Simulation summary

Compound & System & Theory & Remark & Result \\
\hline
amorphous In-Zn oxide (In:Zn = 1:1) & Zn atom (neighbours O at 1.91, 1.94, 2.03 and 2.03 Å; nearest metal Zn at 2.94 Å; 4.0 Å from the defect) at an O vacancy (charge +2; the missing O was bonded to 4 In; nearest metals In at 2.1 Å, In at 2.3 Å, In at 2.6 Å, In at 2.7 Å and Zn at 3.0 Å) & HSE06 ΔSCF on r²SCAN geometries & not checked against measurements; a learned potential made the glass; includes a lasting rearrangement of the glass; without the cell's charged background, about 0.2 eV higher per unit of positive charge & Zn 2p chemical shift in binding energy, referenced to the average of all Zn sites in the defect-free film -0.05 eV \\
a-Si2N2O with NH2, OH and NH surface densities of 1.7, 3.4 and 3.4 nm⁻² & tricarbonyl(trimethylenemethane)ruthenium adsorbed, 1.18 nm² cell & transition-state theory on rev-vdW-DF2//r²SCAN+rVV10 & not checked against measurements; one patch of a glass that a learned potential made; the slab has a lower form & Arrhenius E_des for intact molecular desorption at 250 °C 0.52 eV; log10 of the rate constant for non-dissociative desorption in s⁻¹ at 150 °C 11.0; log10 of the rate constant for non-dissociative desorption in s⁻¹ at 250 °C 12.2; log10 of the rate constant for non-dissociative desorption in s⁻¹ at 350 °C 13.0 \\
gaseous NiH(NH2)Cl2 & - & ωB97M-V//ωB97X-V & spin-contaminated; a species has a lower, rearranged form & singlet–triplet gap (E_T − E_S) 11.8 kJ/mol \\
gas-phase dissociative electron attachment e⁻ + BMe2(NCO) → BMe2⁻ + NCO & - & r²SCAN-D4//ωB97X-D3(BJ) & not checked against measurements & thermochemical threshold at 0 K 5.78 eV \\
the reaction CH3NC(CH3)O* + O* → CH3C(O)NCH2* + OH* on Ru(0001) & - & rev-vdW-DF2 & not checked against measurements & ΔE_rxn (species adsorbed separately) 0.40 eV \\
amorphous hydrogenated silicon carbonitride (a-SiCN:H) containing 39 at.% hydrogen (Si36N22C28H54 model) & reaction Si-N + HBr → Si-Br + H-N of one molecule with one Si-N bond, at one 1.77 Å bond picked as typical, with the attacked Si bonded to 3 N and 1 C, and the leaving N to 3 Si at angles of 118° and 122° to the bond, at the transition state & r²SCAN+rVV10 & the glass is a bond-switching model; the highest of 2 saddles & Bader charge on the attacked Si atom 2.79 e; QTAIM charge of the leaving N atom -1.95 e; q_Bader(Br of the molecule) -0.71 e; Bader charge on the transferred H atom 0.43 e \\
gas-phase Ni(CO)⁺ production via e⁻ + Ni(CO)(PF3) → Ni(CO)⁺ + PF3 + 2e⁻ & - & ωB97M-V//ωB97X-D3(BJ) & not checked against measurements; far from the other functionals & thermochemical threshold at 0 K 8.64 eV \\
decomposition of chemisorbed or physisorbed CH3C(CH3)NH to surface-bound CH3C(CH3)N and H on Co/Si-terminated CoSi(100) & - & rev-vdW-DF2 & - & d(N–H) at the transition state for the bond being cleaved 1.34 Å; imaginary frequency of the transition state (magnitude, rigid slab) 955 cm-1; total net Bader charge of the adsorbed species in the TS geometry -0.46 e; ΔE_ZPE‡ for the forward reaction -0.18 eV \\
reaction Ni(acac)2* → Ni(acac)* + acac* on Al/Ni-terminated NiAl(110) precovered with 1.8 acac per nm² & 1.64 nm² cell, acac: acetylacetonate & rev-vdW-DF2 & DFT didn't follow the whole path & d(Ni–O) at the transition state for the bond being cleaved 2.75 Å; imaginary frequency of the transition state (magnitude, rigid slab) 61 cm-1; total net Bader charge of the adsorbed species in the TS geometry -1.84 e; ΔE_ZPE‡ for the forward reaction -0.02 eV \\
bare α-Al2O3(0001) & ordered monolayer of the amine C18H39N (R-NH2 → RNH2*, R = octadecyl), 5.11 molecules per nm², 1 per cell & rev-vdW-DF2 & this kind of calculation missed its lab check; such changes were mostly too negative & work function change upon coating (vacuum level shift, no band bending) -3.62 eV \\
otherwise clean GaAs(001)-c(4×4)β & reaction H* → H(g) (desorption of a radical) at a surface As atom, a neighbouring As bears nothing, the dimer is the middle one of its block, 1.28 nm² cell & RPBE//r²SCAN+rVV10 & not checked against measurements; includes a rearrangement of the surface; the surface rearranged as it relaxed & energy cost of desorption 1.51 eV \\
gaseous AlFI2 & - & ωB97X-D3(BJ) & - & dipole moment 0.93 D \\